{"formula": "the gas-phase dissociation PtBr3⁻ → PtBr2 + Br⁻", "xc": "ωB97M-V//ωB97X-D3(BJ)", "remark": "not checked against measurements", "D(0 K) [eV]": 2.38}